Simulation summary

With MACE-MPA-0 (machine-learned potential), we obtain for SrCdAs2O7 [P-1, no. 2] a ΔE_f of -1.83 eV/atom.

Calculations on a two-dimensional crystal of InTe [R3m, no. 160] (1 layer thick) with PET-OMAD-S (machine-learned potential) (remark: doubtful: it includes the strain energy of another functional's geometry) yield a ΔE_f of -0.27 eV/atom.

With rev-vdW-DF2, we obtain for a two-dimensional crystal of SnPtSe4 [C2/m, no. 12] (1 layer thick) a ΔE_f of -0.28 eV/atom.

With DFT-PBEsol, we obtain for Mo2TaNbO8 [Cmm2, no. 35] (remark: doubtful: it includes the strain energy of another functional's geometry) a ΔE_f of -2.32 eV/atom.

Calculations on In3Al2As4Sb [R3m, no. 160] with DFT-PBE yield a ΔE_f of -0.25 eV/atom.

Calculations on Sn2SSe3 [C2/m] with PBE+D3(BJ) yield a ΔE_f of -0.40 eV/atom.

With DFT-PBE, we obtain for orthorhombic RuTe2 (remark: doubtful: it includes the strain energy of another functional's geometry) a ΔE_f of -0.23 eV/atom. In the lab, RuTe2 (pyrite type, Pa-3) shows a formation enthalpy of -179 kJ/mol (298 K).

With DFT (LDA), we obtain for HfZr2Se6 [P-31m, no. 162] a ΔE_f of -1.41 eV/atom.

Calculations on ordered TiSi0.5Ge0.5 [P-6m2, no. 187] with DFT-PBE (remark: doubtful: it includes the strain energy of another functional's geometry) yield a ΔE_f of -0.38 eV/atom.

Calculations on Mg6SiSnGe [Imm2] with DFT-PBEsol yield a ΔE_f of -0.21 eV/atom.

With PBE+D3, we obtain for a two-dimensional crystal of h-GaTe (1 layer thick) a ΔE_f of -0.31 eV/atom.

Calculations on Ti3AlN4 [P-43m] with DFT-PBE (remark: doubtful: it includes the strain energy of another functional's geometry) yield a ΔE_f of -1.29 eV/atom.

With DFT (LDA), we obtain for Na3In2CoO6 [C2/m, no. 12] a ΔE_f of -1.74 eV/atom.

Calculations on In4Al4AsP3Bi4 [Imm2] with PET-OMat-S (machine-learned potential) yield a ΔE_f of -0.09 eV/atom.

With SevenNet-0 (machine-learned potential), we obtain for Ta2O5 [Cmmm, no. 65] a ΔE_f of -2.89 eV/atom. When Ta2O5 (phase not stated) is measured, the formation enthalpy is -2050 kJ/mol, or -3.035 eV/atom (298 K).

Calculations on a two-dimensional crystal of Bi2S3 [R-3m, no. 166] (1 layer thick) with PET-OMAD-S+D3(BJ) (machine-learned potential) yield a ΔE_f of -0.42 eV/atom.